First-principles data

According to transition-state theory on r2SCAN+rVV10, the reaction Si-O + HF → Si-F + H-O of one molecule with one Si-O bond in a-SiO2 (one bond selected for low E_TS, r = 1.62 Å, CN(attacked Si) = 4 O, CN(leaving O) = 2 Si, θ(Si–O–Si) = 128°) (remark: not checked against measurements; a learned potential made the glass; the highest of 2 saddles; no tunnelling or back reaction) has a pre-exponential factor including the ZPE term at 25 °C (log10 of the value in s⁻¹) of 13.1, a log10(k/s⁻¹) at 400 °C, with the molecule already next to the bond of 5.7, a log10 of the reaction rate per bond in s⁻¹ at 400 °C, in equilibrium with the gas at 1 bar of 2.1, a pre-exponential factor including the ZPE term at 400 °C (log10 of the value in s⁻¹) of 12.3, a log10(k/s⁻¹) at 900 °C, with the molecule already next to the bond of 8.2 and a log10 of the reaction rate per bond in s⁻¹ at 900 °C, in equilibrium with the gas at 1 bar of 3.6.